DFT results

Calculations on the scandium indium sulfide Sc3InS6 (R3, #146) with r²SCAN yield an energy of formation of -1.81 eV per atom.
With SCAN, we obtain for CeCoGeH (P4/nmm, #129) a calculated band gap of 0.00 eV.
Calculations on the Sr-Al-In-Bi compound Sr2AlInBi4 (P4/mmm, #123) ((1+1) SL) with PET-MAD-S 1.6 (machine-learned potential) yield an energy of formation of -0.42 eV per atom.
Calculations on the Ta-Ru-Co-Pt compound TaRuCoPt (Pmmm, #47) with GGA-PBEsol yield an energy of formation of -0.45 eV per atom.
With r2SCAN+D3(BJ)-ATM, we obtain for W2Pd4CdAu (R-3m) (1 + 1 superlattice) a density of states within about 0.4 eV of the Fermi level of 0.703 states/eV per atom.
Calculations on the titanium tantalum carbide Ti2Ta2C3 (C2/m, #12) with GGA-PBEsol yield an energy of formation of -0.82 eV per atom.
With GGA-PBEsol, we obtain for AmOBr (P4/nmm, #129) a largest spin moment on one atom of 6.004 μB.
Calculations on AgLaPdPtAl2 (P2/c) (2 + 2 superlattice) with HSE yield an energy of formation of -0.90 eV per atom.
With HSE, we obtain for the Ti-W-Ru compound Ti4WRu3 (P4/mmm, #123) a density of states within about 0.4 eV of the Fermi level of 0.393 states/eV per atom, a shear modulus (Hill average) of 110.1 GPa, a Young's modulus (Hill average) of 285.2 GPa, an elastic constant C11 of 407.7 GPa, an elastic constant C12 of 165.7 GPa and an elastic constant C13 of 136.6 GPa.
Calculations on MnP-type PdSn with HSE yield a density of states within about 0.4 eV of the Fermi level of 0.213 states/eV per atom.
Calculations on the Rh-Cu-Al compound Rh4CuAl3 (Pmmm, #47) with MACE-MPA-0 (machine-learned potential) yield a shear modulus (Hill average) of 99.95 GPa, a Young's modulus (Hill average) of 255.8 GPa, a Poisson's ratio (Hill average) of 0.279, a longitudinal speed of sound in a polycrystal of 6.163 km/s, a transverse speed of sound in a polycrystal of 3.410 km/s and an elastic Debye temperature of 475.9 K.
With rMS-RPBEl, we obtain for the calcium iridium platinum germanide CaIrPtGe2 (P4/nmm, #129) a density of states within about 0.4 eV of the Fermi level of 0.362 states/eV per atom.